First-principles data

| crystal | space group | case | theory | remark | result | expt. |
|---|---|---|---|---|---|---|
| Cu2HgSnTe2Se2 | C2 | temperature: 300 | hybrid DFT (HSE06) | k-mesh untested | lattice contribution to the thermal conductivity at 300 K, maximum over all directions (Boltzmann transport, HSE06) 2.32 W m⁻¹ K⁻¹; directionally averaged lattice thermal conductivity κ_L of the isotopically pure crystal at 300 K from the HSE06 phonon BTE 2.07 W m⁻¹ K⁻¹; HSE06 lattice thermal conductivity in the a direction at 300 K from the phonon BTE 1.98 W m⁻¹ K⁻¹; lattice thermal conductivity along the b axis at 300 K from the Boltzmann transport equation with HSE06 2.23 W m⁻¹ K⁻¹; lattice thermal conductivity along the c axis at 300 K (BTE, HSE06) 2.24 W m⁻¹ K⁻¹ | - |
| thulium(III) telluride | Fddd | - | hybrid DFT (HSE06) | - | lattice contribution to the thermal conductivity at 300 K, maximum over all directions (Boltzmann transport, HSE06) 2.31 W m⁻¹ K⁻¹ | - |
| aluminum antimonide | - | - | hybrid DFT (HSE06) | - | lattice contribution to the thermal conductivity at 300 K, maximum over all directions (Boltzmann transport, HSE06) 60.56 W m⁻¹ K⁻¹; ratio of polycrystalline to single-crystal lattice thermal conductivity for 50 nm grains at 300 K in HSE06 19.2 % | - |
| Y4Zr3O12 | P-1 | - | hybrid DFT (HSE06) | - | lattice contribution to the thermal conductivity at 300 K, maximum over all directions (Boltzmann transport, HSE06) 7.16 W m⁻¹ K⁻¹ | - |
| Ag2MgO4 | I41/amd | - | hybrid DFT (HSE06) | - | lattice contribution to the thermal conductivity at 300 K, maximum over all directions (Boltzmann transport, HSE06) 35.74 W m⁻¹ K⁻¹ | - |
| InNb3O9 | P21 | - | hybrid DFT (HSE06) | - | lattice contribution to the thermal conductivity at 300 K, maximum over all directions (Boltzmann transport, HSE06) 1.78 W m⁻¹ K⁻¹ | - |
| perovskite calcium titanium oxide | Pnma | temperature: 300 | hybrid DFT (HSE06) | - | lattice contribution to the thermal conductivity at 300 K, maximum over all directions (Boltzmann transport, HSE06) 3.20 W m⁻¹ K⁻¹; directionally averaged lattice thermal conductivity κ_L of the isotopically pure crystal at 300 K from the HSE06 phonon BTE 3.03 W m⁻¹ K⁻¹; four-phonon scattering fraction for heat-carrying phonons at 300 K (BTE, HSE06) 21.2 %; phonon mean free path at 50% cumulative lattice thermal conductivity at 300 K (BTE, HSE06) 1.2 nm; HSE06 lattice thermal conductivity in the a direction at 300 K from the phonon BTE 3.20 W m⁻¹ K⁻¹; lattice thermal conductivity along the b axis at 300 K from the Boltzmann transport equation with HSE06 2.89 W m⁻¹ K⁻¹ | thermal conductivity 4.7 W/(m K) (ceramic, 298 K, 2.2% porosity) |
| ordered Mg0.2Zn0.8Te | I-4 | temperature: 300 | hybrid DFT (HSE06) | - | lattice contribution to the thermal conductivity at 300 K, maximum over all directions (Boltzmann transport, HSE06) 14.08 W m⁻¹ K⁻¹; directionally averaged lattice thermal conductivity κ_L of the isotopically pure crystal at 300 K from the HSE06 phonon BTE 14.39 W m⁻¹ K⁻¹; four-phonon scattering fraction for heat-carrying phonons at 300 K (BTE, HSE06) 20.0 %; phonon mean free path at 50% cumulative lattice thermal conductivity at 300 K (BTE, HSE06) 534.4 nm; HSE06 lattice thermal conductivity in the a direction at 300 K from the phonon BTE 13.97 W m⁻¹ K⁻¹; lattice thermal conductivity along the b axis at 300 K from the Boltzmann transport equation with HSE06 13.97 W m⁻¹ K⁻¹ | - |
| monoclinic indium niobate | - | - | hybrid DFT (HSE06) | - | lattice contribution to the thermal conductivity at 300 K, maximum over all directions (Boltzmann transport, HSE06) 11.74 W m⁻¹ K⁻¹ | - |
| CuHg2GaS4 | I-42m | temperature: 300 | hybrid DFT (HSE06) | - | lattice contribution to the thermal conductivity at 300 K, maximum over all directions (Boltzmann transport, HSE06) 1.75 W m⁻¹ K⁻¹; directionally averaged lattice thermal conductivity κ_L of the isotopically pure crystal at 300 K from the HSE06 phonon BTE 1.57 W m⁻¹ K⁻¹; four-phonon scattering fraction for heat-carrying phonons at 300 K (BTE, HSE06) 30.6 %; phonon mean free path at 50% cumulative lattice thermal conductivity at 300 K (BTE, HSE06) 31.1 nm; HSE06 lattice thermal conductivity in the a direction at 300 K from the phonon BTE 1.75 W m⁻¹ K⁻¹; lattice thermal conductivity along the b axis at 300 K from the Boltzmann transport equation with HSE06 1.75 W m⁻¹ K⁻¹ | - |
| ordered Mg0.5Zn0.5TiO3 | R3 | - | hybrid DFT (HSE06) | - | lattice contribution to the thermal conductivity at 300 K, maximum over all directions (Boltzmann transport, HSE06) 6.17 W m⁻¹ K⁻¹ | - |
| Cd2ZnTe2Se | Cmc21 | - | hybrid DFT (HSE06) | - | lattice contribution to the thermal conductivity at 300 K, maximum over all directions (Boltzmann transport, HSE06) 4.51 W m⁻¹ K⁻¹ | - |
| double perovskite Ba2ScTaO6 | Fm-3m | temperature: 300 | hybrid DFT (HSE06) | - | lattice contribution to the thermal conductivity at 300 K, maximum over all directions (Boltzmann transport, HSE06) 6.92 W m⁻¹ K⁻¹; directionally averaged lattice thermal conductivity κ_L of the isotopically pure crystal at 300 K from the HSE06 phonon BTE 6.96 W m⁻¹ K⁻¹; four-phonon scattering fraction for heat-carrying phonons at 300 K (BTE, HSE06) 9.6 %; phonon mean free path at 50% cumulative lattice thermal conductivity at 300 K (BTE, HSE06) 20.0 nm; HSE06 lattice thermal conductivity in the a direction at 300 K from the phonon BTE 6.92 W m⁻¹ K⁻¹; lattice thermal conductivity along the b axis at 300 K from the Boltzmann transport equation with HSE06 6.92 W m⁻¹ K⁻¹ | - |
| Cd4OSe3 | P-43m | - | hybrid DFT (HSE06) | - | lattice contribution to the thermal conductivity at 300 K, maximum over all directions (Boltzmann transport, HSE06) 3.33 W m⁻¹ K⁻¹ | - |
| Sr4PtO6 | R-3c | - | hybrid DFT (HSE06) | - | lattice contribution to the thermal conductivity at 300 K, maximum over all directions (Boltzmann transport, HSE06) 3.61 W m⁻¹ K⁻¹ | - |
| half-Heusler TiPtSn | - | - | hybrid DFT (HSE06) | - | lattice contribution to the thermal conductivity at 300 K, maximum over all directions (Boltzmann transport, HSE06) 19.94 W m⁻¹ K⁻¹ | - |
| GePN3 | P21 | - | hybrid DFT (HSE06) | - | lattice contribution to the thermal conductivity at 300 K, maximum over all directions (Boltzmann transport, HSE06) 65.77 W m⁻¹ K⁻¹; κ_L enhancement of the isotopically pure crystal over natural abundance at 300 K in HSE06 5.5 % | - |
| ordered ZnGe0.5Si0.5N2 | Pmn21 | - | hybrid DFT (HSE06) | - | lattice contribution to the thermal conductivity at 300 K, maximum over all directions (Boltzmann transport, HSE06) 64.51 W m⁻¹ K⁻¹ | - |
| Cu2HgIn2S5 | Cm | - | hybrid DFT (HSE06) | - | lattice contribution to the thermal conductivity at 300 K, maximum over all directions (Boltzmann transport, HSE06) 2.33 W m⁻¹ K⁻¹ | - |
| MgZrN2 | I41/amd | - | hybrid DFT (HSE06) | - | lattice contribution to the thermal conductivity at 300 K, maximum over all directions (Boltzmann transport, HSE06) 13.53 W m⁻¹ K⁻¹ | - |
| rhodium diarsenide | P21/c | temperature: 300 | hybrid DFT (HSE06) | - | lattice contribution to the thermal conductivity at 300 K, maximum over all directions (Boltzmann transport, HSE06) 35.88 W m⁻¹ K⁻¹; directionally averaged lattice thermal conductivity κ_L of the isotopically pure crystal at 300 K from the HSE06 phonon BTE 33.35 W m⁻¹ K⁻¹; four-phonon scattering fraction for heat-carrying phonons at 300 K (BTE, HSE06) 4.0 %; phonon mean free path at 50% cumulative lattice thermal conductivity at 300 K (BTE, HSE06) 103.6 nm; HSE06 lattice thermal conductivity in the a direction at 300 K from the phonon BTE 31.90 W m⁻¹ K⁻¹; lattice thermal conductivity along the b axis at 300 K from the Boltzmann transport equation with HSE06 35.88 W m⁻¹ K⁻¹ | - |
| Mg2Te3O8 | C2/c | - | hybrid DFT (HSE06) | - | lattice contribution to the thermal conductivity at 300 K, maximum over all directions (Boltzmann transport, HSE06) 3.40 W m⁻¹ K⁻¹ | - |
| lithium yttrium tungstate | P2/c | - | hybrid DFT (HSE06) | - | lattice contribution to the thermal conductivity at 300 K, maximum over all directions (Boltzmann transport, HSE06) 2.95 W m⁻¹ K⁻¹ | - |
| CdGaSbS | R3m | - | hybrid DFT (HSE06) | - | lattice contribution to the thermal conductivity at 300 K, maximum over all directions (Boltzmann transport, HSE06) 11.95 W m⁻¹ K⁻¹ | - |